Computed values

rev-vdW-DF2//r2SCAN+rVV10 run on fluorinated (10-10)-oriented wurtzite ZnO, fluorine areal density 11.9×10¹⁴ cm⁻², ligand transfer F* + B(NMe2)3 → NMe2* + BF(NMe2)2, which hands NMe2 to a top Zn atom (originally bonded to 4 F and 1 O), 1.34 nm^2 surface supercell (remark: r2SCAN+rVV10 missed its lab check on barriers; other bonds change too; the path was followed in a higher electronic state; the product has a lower form; the surface is metastable, as it has a lower form) finished: overall barrier (largest rise from any state to a later one, desorption included) = 1.13 eV
B3LYP-D4/C-PCM run on rupture of the Si-N bond of Si(NHSiH3)2F-NHSiH3 (cluster model of silicon nitride) by CH3COOH in aqueous solution, 3 added explicit waters, c(etchant) = 1 mol/L, along the associative path (remark: this method missed its lab check; ωB97M-V's Si-N barriers are far below those from measured etch rates) finished: Gibbs energy rise at 25 °C (between the two points that set ωB97M-V's barrier) = 53.5 kJ/mol
ωB97M-V/SMD//B3LYP-D4 run on first intermediate in the aqueous cleavage of the B-N bond of B(NH2)2-NHB(NH2)2 (a cluster model of boron nitride) by HF, 3 further explicit waters, etchant at 1 mol/L, associative path; at this point: adduct finished: B-N Wiberg bond order (bond to the leaving group) = 0.86, intrinsic atomic orbital charge on the central B = 0.84 e, intrinsic atomic orbital charge on the leaving N = -0.87 e, B-F Wiberg bond order (new bond) = 0.68
G0W0@ωB97X-D3(BJ)//ωB97X-D3(BJ) run on gaseous InMe(iBu), name: isobutyl(methyl)indium (remark: not checked against measurements) finished: binding energy of occupied level 13 (counted from the highest, with levels of like energy grouped) = 18.4 eV, binding energy of occupied level 14 (counted from the highest, with levels of like energy grouped) = 21.4 eV, binding energy of occupied level 15 (counted from the highest, with levels of like energy grouped) = 22.3 eV, binding energy of occupied level 16 (counted from the highest, with levels of like energy grouped) = 23.8 eV, binding energy of occupied level 17 (counted from the highest, with levels of like energy grouped) = 25.2 eV
CCSD(T) with a fixed core hole on r2SCAN+rVV10 geometries run on gaseous sulfur hexafluoride (SF6), F atom (bonded to S; one of 6 alike), in the isolated-molecule limit finished: core-level F 1s binding-energy shift (relative to F bonded to H in gaseous HF) = 0.75 eV
r²SCAN run on Cu (Fm-3m), ordered alloy formed by replacing 1 out of every 16 Cu atoms with Pt, neutral Cu15Pt cell of space group Im-3m, uniaxial tension along [110], other stress components relaxed finished: transverse strain (along [001], at 1% tensile strain) = -0.8 %, transverse strain (along [001], at 2.5% tensile strain) = -2.1 %, transverse strain (along [001], at 5% tensile strain) = -4.4 %, transverse strain (along [001], at 6.2% tensile strain) = -5.6 %, transverse strain (along [001], at 7.5% tensile strain) = -6.9 %, transverse strain (along [001], at 8.8% tensile strain) = -8.3 %
PBEsol at r2SCAN's lattice run on β-Ga2O3, Li_Ga, -2 charge state, 6-fold coordinated Ga site, Cs symmetry finished: mean distance from Li to 3 O neighbours (for the defect's Li) = 2.007 Å
rev-vdW-DF2 run on bare monoclinic ZrO2(-111), ordered monolayer of the phosphonic acid C7H9O3P (R-PO(OH)2 → RPO3H* + H*, R = benzyl, H* on a surface anion), 2.25 molecules per nm², 1 per cell (remark: this kind of calculation missed its lab check; such changes were mostly too negative; protons moved, so the layer isn't quite the equation's product) finished: change in work function on coating (the step in the vacuum level, with no band bending) = -0.68 eV
DD-r2SCAN run on diamond cubic Si (Fd-3m), Ir on Si's site, net spin 1 μB at charge 0 and 0 μB at charge -1 (remark: such values missed their lab check) finished: relaxation energy (charge 0, from the geometry of charge -1) = 0.14 eV, Huang Rhys factor (charge 0, from the geometry of charge -1) = 8.5, effective phonon energy (charge 0, along the 0/-1 configuration coordinate) = 17 meV, relaxation energy (charge -1, from the geometry of charge 0) = 0.15 eV, Huang Rhys factor (charge -1, from the geometry of charge 0) = 8.8, effective phonon energy (charge -1, along the 0/-1 configuration coordinate) = 18 meV
r²SCAN run on N at the coincidence interface of Cu(111) with Ti(0001), one solute atom per 0.66 nm², matched at 4:3 surface cells, rotated by 30°, Ti strained by -0.6% and -0.6% (remark: not checked against measurements; an idealized interface, with no sites tried inside the Ti; a lower, rearranged form isn't counted; the conductor would break within itself first) finished: free-surface segregation energy from an interstitial site in bulk Cu (negative if bound) (solute on the Ti fracture surface) = -4.90 eV
r2SCAN+rVV10 on rev-vdW-DF2 geometries run on unmodified tantalum (110), ordered monolayer of the alkyne C12H5F17 (R-C≡CH → RCC* + ½ H2, R = 1H,1H,2H,2H-perfluorodecyl), packing density 2.61 molecules/nm², 1 per supercell (remark: this kind of calculation missed its lab check; such changes were mostly too negative) finished: change in work function on coating = -0.19 eV
r2SCAN+rVV10 run on a shorted capacitor of wurtzite Al0.86Sc0.14N (0001) between N-ended MoN(0001) electrodes, 8 cation planes thick, ordered alloy with zigzag chains of the rarer cation, NiAs-type MoN strained to fit the film, abrupt single-domain model (remark: not checked against measurements; an electrode reconstructed) finished: out-of-plane polarization in the film's middle as a share of the bulk's = 102 %
r2SCAN-D4/SMD//B3LYP-D4 run on wet-chemical scission of the tin silicate model compound Sn(OH)3–OSi(OH)3 at its Sn–O linkage by HF combined with H3O⁺ in aqueous medium, route starting with metal binding of the new group, in 1 M pre-associated etchant with 3 extra explicit solvent waters (remark: this method missed its lab check; the metal has fewer neighbors than in many solids, so may react far more easily than its film; the metal may hold too few waters; ωB97M-V's barriers on metals are below measured ones; forms with a further bridge, which can be much lower, were left out) finished: Gibbs energy barrier at 25 °C (largest rise from the reactants or any minimum reached first) = 63.3 kJ/mol, log10 of the Eyring rate per bond in s⁻¹ (25 °C, 1 mol/L of preassociated etchant) = 1.7
PBEsol on HSE06 geometries run on zinc blende Si0.5Ge0.5, Au_Si, an ordered alloy, charge 0, spin 1/2, about Cs symmetry, nucleus: Ge with 3 Si at 2.35 to 2.43 Å and 1 Au at 2.47 Å, 3.9 Å from the atom with the most spin (remark: not the lowest state that a search found; the ground state is unsure; sensitive to the k-mesh) finished: net spin on the atom (in its Voronoi cell) = 0.003 electrons
r2SCAN ΔSCF on r2SCAN+rVV10 geometries run on Pt(111) (clean surface), C atom (in C2H5Ga; bonded to 3 H and C) of reacted GaEt3 (split into C2H5Ga (on Pt) and 2 × C2H5 (on Pt)), adsorbed at a surface density of 0.94 × 10¹⁴ per cm² (remark: not checked against measurements; other products may be lower; a charge-transfer final state, so the main line may lie higher) finished: core-level C 1s binding-energy shift (relative to C bonded to 3 H and C in gaseous GaEt3, after adding the adsorbate-free surface's work function) = -0.05 eV, final-state (screening) part of the C 1s shift (relative to C bonded to 3 H and C in gaseous GaEt3, after adding the adsorbate-free surface's work function) = -1.64 eV
harmonic transition-state theory on r2SCAN+rVV10//rev-vdW-DF2 run on the reaction HCOOH* → COOH* + H* on Ru(0001) precovered with 5.9 Cl per nm², 1.02 nm² cell (remark: the same calculation in rev-vdW-DF2 missed its lab check on clean surfaces' barriers; any barrier to entering the layer is left out) finished: log10 of the reaction probability per collision from the gas (300 °C, if the layer doesn't block it) = -2.1
r²SCAN run on amorphous gallium zinc oxide with an atomic Ga:Zn ratio of 1:5, O atom (bonded to 1 Ga and 2 Zn; 3.11 Å from the defect) at interstitial H (charge +1; as a hydroxyl; nearest metals Zn at 2.4 Å, Zn at 2.5 Å, Zn at 2.5 Å, Zn at 2.6 Å and Zn at 2.6 Å) (remark: not checked against measurements; a learned potential made the glass; without the cell's charged background, about 0.2 eV higher per unit of positive charge; with the core hole its sign may differ) finished: initial-state O 1s binding-energy shift (relative to its element's mean in the defect-free film) = -0.16 eV, initial-state O 1s binding-energy shift (relative to the same atom without the defect) = 0.09 eV
r²SCAN run on zinc blende CdS, Sr_Cd finished: Bader charge of the Sr atom (defect charge 0) = 1.52 e
LAK on r2SCAN geometries run on BAs (F-43m) with Ge on 6.25% of the As sites (2.3×10²¹ cm⁻³), periodic array of neutral dopants, at the undoped r2SCAN lattice, no spin-orbit coupling (remark: the same calculation in HSE06 missed its lab check) finished: optical effective mass of the holes = 0.394 m_e, unscreened plasma energy = 2.83 eV
harmonic transition-state theory on optB88-vdW//rev-vdW-DF2 run on dissociation of adsorbed CH3CHCH2 into adsorbed CH2CHCH2 and adsorbed H on the Si-terminated (011) surface of PtSi (b < a < c setting) precovered with 12.7 Pt per nm², cell cross-section 1.58 nm^2 (remark: the same calculation in rev-vdW-DF2 missed its lab check on clean surfaces' barriers; the surface itself rearranges; the layer rearranges into a lower form than its reference; the layer has a lower arrangement that the search missed; counts from the reactant's rearranged layer; the layer is metastable) finished: log10 of the forward rate constant in s⁻¹ (200 °C) = 5.6, log10 of the forward rate constant in s⁻¹ (300 °C) = 6.8, log10 of the forward rate constant in s⁻¹ (400 °C) = 7.7
r²SCAN run on polar orthorhombic (Pca21) Hf0.5Zr0.5O2 with Sc on 3.12% of the cation sites and F on 1.56% of the anion sites, stress-free, one quasi-random Zr16Hf15ScO63F cell, uniform polarization reversal with oxygen crossing the cation planes, through Pbcm (remark: not checked against measurements) finished: switching barrier = 156.1 meV per formula unit, energy of the reversed state relative to the start, with the dopants left in place = 0.5 meV per formula unit, spontaneous polarization (half the charge switched along c) = 67.5 μC/cm²
r²SCAN run on an O vacancy in amorphous In-Ga-Sn oxide (In:Ga:Sn = 4:1:1) (remark: a learned potential made the glass; probably too shallow; leaves out levels buried in the valence band; some of its traps are shallow in r2SCAN, and may ionise in a larger cell) finished: standard deviation over sites of the filled Kohn-Sham defect level (charge 0) = 0.31 eV
HSE06 + transition-state theory with a kT/h prefactor run on germanium dangling bond with two Ge neighbors and one O neighbor, near the interface between Ge(001) and GeO2, 0.9 Å into the Ge from interface 1, total charge 0, reaction: among the atoms of Ge-H + HCl, a step that breaks Ge-H and O-H and forms Ge-Cl and H-H (remark: one path at one site in one model; a more direct path may be much lower; the products have a lower arrangement; not checked against measurements) finished: log10 of the zero-point-corrected reverse rate per second (at 125 °C) = 11.0, log10 of the zero-point-corrected reverse rate per second (at 400 °C) = 12.0
r²SCAN run on hexagonal GeO2, P_Ge, charge +1, C2 symmetry, local vibrational mode: the 2nd highest of 9, mainly a stretch of O-P (remark: its lab check passed, but had no case like this) finished: isotope shift of the harmonic wavenumber (¹⁸O in place of ¹⁶O at an O 1.54 Å from the defect's P) = -12.4 cm-1
r2SCAN-D4/SMD//B3LYP-D4 run on the aqueous cleavage of the Nb-N bond of NbO(OH)2-NHNbO(OH)2 (a cluster model of the oxidised surface of a nitride of Nb) by H3PO4, 3 further explicit waters, etchant at 1 mol/L, a path on which the metal first binds the new group (remark: this method missed its lab check; includes the metal's uptake of water; the metal may hold too few waters; forms with a further bridge, which can be much lower, were left out) finished: Gibbs energy of the product complex relative to the separated reactants (25 °C) = -156.6 kJ/mol
rev-vdW-DF2 run on Al(Me-amd)(C2H5)2 adsorbed on Al/Cu-terminated θ-CuAl2(101), Me-amd: N,N'-dimethylacetamidinate finished: shortest bond from adsorbate Al to surface Cu = 2.53 Å, shortest bond from adsorbate N to surface Al = 1.92 Å, Al-C bond length within the adsorbate = 2.00 Å, longest C-C bond length within the adsorbate = 1.54 Å, longest C-N bond length within the adsorbate = 1.47 Å, Al-N bond length within the adsorbate = 1.99 Å
r²SCAN run on amorphous oxide with a metal composition of In:Ga:Zn = 2:1:2, Ga atom (bonded to 4 O; 3.81 Å from the defect) at an O vacancy with one H 2.2 Å away (charge -1; as H on metal; the missing O was bonded to 2 In and 1 Zn; the metals nearest to the vacant site are Zn at 1.7 Å, In at 2.0 Å, In at 2.4 Å, Zn at 2.9 Å and Ga at 3.5 Å) (remark: not checked against measurements; a learned potential made the glass; metals trap two of the electrons, and in HSE06 such forms are almost never as stable as charge +1; without the cell's charged background, about 0.2 eV higher per unit of positive charge; with the core hole its sign may differ) finished: initial-state Ga 1s binding-energy shift (relative to its element's mean in the defect-free film) = 0.06 eV, initial-state Ga 1s binding-energy shift (relative to the same atom without the defect) = 0.15 eV
RPBE//r2SCAN+rVV10 run on hydroxylated monoclinic HfO2(001) with 7.6 bridging OH/nm², reaction O-H* + Ta(NtBu)(NEt2)3 → O-Ta(NtBu)(NEt2)2* + HNEt2 (first ligand exchange), periodic surface cell, 1.06 nm² (remark: r2SCAN+rVV10 missed its lab check on barriers; a lower path may exist; the path ends above the lowest product, and the step's own rise may be far lower) finished: overall barrier (largest rise from any state to a later one, desorption included) = 2.40 eV
r²SCAN run on amorphous indium gallium oxide with an atomic In:Ga ratio of 1:5, Ga atom (bonded to 4 O; 2.67 Å from the defect) at interstitial H (charge -1; as a hydroxyl; nearest metals Ga at 2.4 Å, Ga at 2.6 Å, Ga at 2.7 Å, Ga at 2.7 Å and Ga at 2.8 Å) (remark: not checked against measurements; a learned potential made the glass; metals trap two of the electrons, and in HSE06 such forms are almost never as stable as charge +1; without the cell's charged background, about 0.2 eV higher per unit of positive charge; with the core hole its sign may differ) finished: initial-state Ga 1s binding-energy shift (relative to its element's mean in the defect-free film) = 0.10 eV, initial-state Ga 1s binding-energy shift (relative to the same atom without the defect) = -0.26 eV
RPBE + harmonic transition-state theory on rescaled r2SCAN geometries and vibrations run on niobium carbide (NbC) (Fm-3m), interstitial Cl (Cl_i) diffusion, Cl replacing C at rest, the C atom kicked out, gas reference Cl2 at 1 bar, dilute, no compounds formed (remark: not checked against measurements; the defect's cell may have distorted, which slightly raises its energy; the small cell strains the interstitial, raising its energy; the small cell strains the saddle, raising its energy; a lower path may have been missed; reaching this path from the most stable site may cost more) finished: log10 of the permeability in atoms/(m s) (100 °C) = -130.8, log10 of the permeability in atoms/(m s) (400 °C) = -64.7, log10 of the permeability in atoms/(m s) (800 °C) = -34.0
PBE0-D3(BJ)//ωB97X-D3(BJ) run on gas-phase dissociation CoCp(SMe2) → CoCp + Me2S (remark: not checked against measurements) finished: bond dissociation energy at 0 K = 1.46 eV
r2SCAN+rVV10 run on silicon-rich amorphous SiN:H network in which H makes up 13% of the atoms (Si52N56H16 cell), one Ar atom, at one cell's bottleneck, in a ring of 6 Si and 4 N atoms, centred 1.06 Å from the nearest atom of the undisturbed glass, closest contact Ar to H 2.13 Å, at the transition state (remark: the glass is a bond-switching model) finished: Bader charge of Ar = -0.10 e, largest displacement of an atom of the glass = 1.08 Å, strain energy of the glass = 1.82 eV